DFT results

Within rMS-RPBEl, Ta3VPd4 in I4mm (remark: doubtful: it includes the strain energy of another functional's geometry) is found to have an energy of mixing from TaPd and VPd in the P4/nmm structure of 15.63 meV/atom.